DFT-r2SCAN predicts that trigonal La5Rh3Se2 (P-3m1, No. 164) has a magnetic moment per atom of 0.00 μ_B/atom.
DFT-r2SCAN gives tetragonal Fe3B (P42/n, No. 86) a K_0 of 214 GPa.